With MS0, we obtain for MgHg3S4 (R3m) (+1.6% biaxial strain in the (0001) plane) an energy relative to the unstrained cell of 3.942 meV/atom and a mean in-plane stress, positive in tension of 1.610 GPa.
With r2SCAN+D3(BJ), we obtain for WTiS2Se2 (P-6m2) (+2.4% biaxial strain in the (0001) plane) a volume of 20.5 Å³/atom.
Calculations on Ti2FePdSb2 (I-42d) (at 10 GPa) with r2SCAN yield a calculated smallest direct gap of 1.056 eV.
With r2SCAN, we obtain for Nb2CSb MAX phase a density of states within about 0.2 eV of the Fermi level of 0.511 states/eV per atom, a shear modulus (Hill average) of 81.96 GPa, a Young's modulus (Hill average) of 213.2 GPa, an elastic constant C11 of 253.6 GPa, an elastic constant C12 of 114.4 GPa and an elastic constant C13 of 148.1 GPa.